First-principles data

Calculations on monoclinic HfTaWSn (Pm) with BLYP (remark: doubtful: it includes the strain energy of another functional's geometry) yield a mixing enthalpy with respect to P21/m HfW$_{2}$Sn and P21/m HfTa$_{2}$Sn of -32.97 meV/atom.